DFT results

[SOGGA11] Sc3Co2In4 (space group P-6), Fe substituting for Co (6-fold site), 1 in 6: electronic density of states near the Fermi level (within about 0.4 eV) = 0.671 states/eV per atom, spin polarisation near the Fermi level = -16.83 %, total magnetization of the cell = 2.174 μ_B, largest on-site spin moment = 1.954 μ_B
[DFT-PBEsol] Ti2RuPt5 (space group Pbam), neutral Ti vacancy, 32-atom cell: electronic density of states near the Fermi level (within about 0.4 eV) = 0.635 states/eV per atom
[DFT (r2SCAN)] rhombohedral CaNi4O8 (space group R-3m), Ag atom occupying a Ni lattice site (AgNi) (site 1 of 2), 1 out of 8: electronic density of states near the Fermi level (within about 0.4 eV) = 0.277 states/eV per atom, spin polarisation near the Fermi level = 13.61 %, total magnetization of the cell = 2.932 μ_B, largest on-site spin moment = 1.693 μ_B
[optB88-vdW] A15 Cr3Ir, Sn atom occupying an Ir lattice site (SnIr), x_Sn = 25%: electronic density of states near the Fermi level (within about 0.4 eV) = 1.218 states/eV per atom
[HSEsol] Hf4AlP (space group I422), Nb substituting for Hf, 1 in 16: electronic density of states near the Fermi level (within about 0.4 eV) = 0.311 states/eV per atom
[DFT-PBEsol] hexagonal Na2LiAu3 (space group P63/mmc), Mg atom occupying a Na lattice site (MgNa), 1 out of 12: electronic density of states near the Fermi level (within about 0.4 eV) = 0.261 states/eV per atom
[BEEF-vdW] rhombohedral perovskite LaCuO3, Ra atom occupying a La lattice site (RaLa), x_Ra = 12.5% (remark: doubtful): electronic density of states near the Fermi level (within about 0.4 eV) = 0.302 states/eV per atom
[r²SCAN+SOC] trigonal ordered Ge1.75Si0.25C (space group P3m1): electronic density of states near the Fermi level (within about 0.4 eV) = 0.166 states/eV per atom
[vdW-DF2] Ga7Al3 (space group P-1), neutral Ga vacancy (site 3 of 4), 30-atom cell (remark: doubtful): electronic density of states near the Fermi level (within about 0.4 eV) = 0.354 states/eV per atom
[HSE06+D3(BJ)] monoclinic ordered PtSe1.4Te0.6 (space group Cm), neutral Se self-interstitial (Se(i)), calculated in a cell of 45 atoms: electronic density of states near the Fermi level (within about 0.4 eV) = 0.209 states/eV per atom
[WC] Ti2GaC (space group R3m), Al substituting for Ga, 25% Al: electronic density of states near the Fermi level (within about 0.4 eV) = 0.423 states/eV per atom
[DFT-PBEsol] trigonal ordered Hf0.25Zr0.75Zn2 (space group P3m1), neutral Zn vacancy (VZn) (site 1 of 4), calculated in a cell of 36 atoms: electronic density of states near the Fermi level (within about 0.4 eV) = 0.965 states/eV per atom
[DFT (LDA)] AuSn₃Te₄ (gold tin telluride) (space group R3m, No. 160), neutral tellurium-on-gold antisite, 32-atom cell: electronic density of states near the Fermi level (within about 0.4 eV) = 0.316 states/eV per atom
[rev-vdW-DF2] Ta2Pt2Se5Te3 (space group P3m1), neutral Li interstitial, 36-atom cell: electronic density of states near the Fermi level (within about 0.4 eV) = 0.403 states/eV per atom
[DFT-PBEsol] La2Pd4As3Te (space group P-4m2), neutral As vacancy (5-fold site), 30-atom cell: electronic density of states near the Fermi level (within about 0.4 eV) = 0.499 states/eV per atom
[HSE03] monoclinic Y6BS5 (space group C2/m), neutral S self-interstitial (S(i)), calculated in a cell of 36 atoms: electronic density of states near the Fermi level (within about 0.4 eV) = 0.295 states/eV per atom
[LDA (VWN)] tetragonal ZnPbSe2 (space group P4/mmm): electronic density of states near the Fermi level (within about 0.4 eV) = 0.245 states/eV per atom
[SG4] cubic ZrV4Mo (space group F-43m), Nb atom occupying a vanadium lattice site (Nb(V)), 1 out of 16: electronic density of states near the Fermi level (within about 0.4 eV) = 1.233 states/eV per atom
[SG4] tetragonal LaAu4Ga3 (space group P4/mmm), Cd atom occupying a Ga lattice site (CdGa) (5-fold site), 1 out of 12: electronic density of states near the Fermi level (within about 0.4 eV) = 0.443 states/eV per atom
[v2-sregTM] tetragonal Pt2AgS4 (space group I41/amd), Cl atom occupying a S lattice site (ClS), 1 out of 16: electronic density of states near the Fermi level (within about 0.4 eV) = 0.269 states/eV per atom
[DFT (r2SCAN)] hexagonal LaNiSb (space group P63/mmc), Bi atom occupying a Sb lattice site (BiSb), 1 out of 8: electronic density of states near the Fermi level (within about 0.4 eV) = 0.509 states/eV per atom
[DFT (r2SCAN)] monoclinic Ru2Co3Ni2 (space group Cm), neutral Co-on-Ni antisite (CoNi) (next to 6 Co, 2 Ni and 4 Ru), calculated in a cell of 28 atoms: electronic density of states near the Fermi level (within about 0.4 eV) = 0.993 states/eV per atom, spin polarisation near the Fermi level = -32.31 %, total magnetization of the cell = 40.68 μ_B, largest on-site spin moment = 2.085 μ_B
[HSE12s] Rh2Cu (space group P-3m1): electronic density of states near the Fermi level (within about 0.4 eV) = 0.814 states/eV per atom
[DFT (r2SCAN)] trigonal MoP (space group P3m1), Sb atom occupying a Mo lattice site (SbMo), 1 out of 18: electronic density of states near the Fermi level (within about 0.4 eV) = 0.399 states/eV per atom
[DFT-PBEsol] orthorhombic TiIrSi (space group Pnma), neutral Ti-on-Ir antisite (TiIr), calculated in a cell of 24 atoms (remark: doubtful: the average over energy may be far from the value at the Fermi level itself, and can even change the other way): electronic density of states near the Fermi level (within about 0.4 eV) = 0.644 states/eV per atom
[DFT-PBEsol] tetragonal La2Au4Ga3Sb (space group P-4m2), neutral Ga vacancy (VGa) (5-fold site), calculated in a cell of 30 atoms: electronic density of states near the Fermi level (within about 0.4 eV) = 0.510 states/eV per atom
[DFT (r2SCAN)] monoclinic Co4Fe4Pd3PtNi4 (space group C2/m): electronic density of states near the Fermi level (within about 0.4 eV) = 0.641 states/eV per atom, spin polarisation near the Fermi level = -60.57 %, largest on-site spin moment = 3.193 μ_B, energy of mixing ΔE_mix (reference states: CoFePdNi and CoFePtNi, both in space group P2/m) = -1.218 meV atom⁻¹
[DFT (LDA)] tetragonal BaIrNiSi2 (space group I-4m2): electronic density of states near the Fermi level (within about 0.4 eV) = 0.562 states/eV per atom
[GAM] tetragonal TaMn2Ga (space group P4/mmm), Ti atom occupying a Ta lattice site (TiTa), 1 out of 8 (remark: doubtful): electronic density of states near the Fermi level (within about 0.4 eV) = 0.803 states/eV per atom, spin polarisation near the Fermi level = 4.89 %, total magnetization of the cell = 29.65 μ_B, largest on-site spin moment = 2.434 μ_B
[DFT-PBEsol] MAX-phase V2GaC, Fe atom occupying a vanadium lattice site (Fe(V)), x_Fe = 6.25%: electronic density of states near the Fermi level (within about 0.4 eV) = 0.602 states/eV per atom, spin polarisation near the Fermi level = -0.44 %, largest on-site spin moment = 0.933 μ_B
[DFT (r2SCAN)] tetragonal La5CoSn (space group P4/mmm), Ni atom occupying a Co lattice site (NiCo), 1 out of 4: electronic density of states near the Fermi level (within about 0.4 eV) = 1.130 states/eV per atom
[r²SCAN+SOC] orthorhombic Ba2Au5Ag5 (space group Pmmm), neutral Ba vacancy (VBa) (next to 12 Ag and 6 Au), calculated in a cell of 24 atoms: electronic density of states near the Fermi level (within about 0.4 eV) = 0.311 states/eV per atom